Formula; Symmetry; Case; Method; Remark; Result
4H-SiC; P63mc; P on C's site next to Sc on Si's site, 4H polytype, charge 0, on the C site with 4 Si at 1.89 Å and the Si site with 4 C at 1.88 to 1.89 Å; r²SCAN; -; "mean Bader charge on 2 C atoms at 4.9 Å from the defect centre -2.74 e; Bader charge of one Si atom 5.5 Å from the defect center 2.71 e"
bare Cu(111); -; "C atom (bonded to 3 H and C; one of 6 alike) of intact adsorbed Mo(NtBu)2(NMe2)2, coverage 0.67 per nm²"; r²SCAN on r²SCAN+rVV10 geometries; "the hole is probably overscreened in this small cell; a charge-transfer final state, so the main line may lie higher"; "Bader charge of C with the core hole (hole charge included) -1.09 e; adsorbate's uptake of Bader electrons in response to core ionisation (overstates the charge transfer) 0.63"
hydroxylated monoclinic HfO2(-111) surface (2.3 terminal OH/nm², 2.3 bridging OH/nm²); -; "C atom (in C6H14O2Ti; bonded to 3 H and C; 3.6 Å above the adsorbate-free surface's top heavy atom; one of 2 alike) of the adsorbed product of the step O-H* + O-Ti(OiPr)3* → (O)2Ti(OiPr)2* + iPrOH (earlier: Ti(OiPr)4 binds at O-H and loses OiPr as iPrOH), adsorbate coverage of 0.76 per nm²"; r²SCAN on r²SCAN+rVV10 geometries; the product may have lower forms; "ground-state q_Bader(C) 0.03 e; Bader charge of C with the core hole (hole charge included) -1.07 e; adsorbate's uptake of Bader electrons in response to core ionisation (overstates the charge transfer) 0.15; highest minus lowest initial-state C 1s core-level shift (CLS) among like atoms 0.20 eV"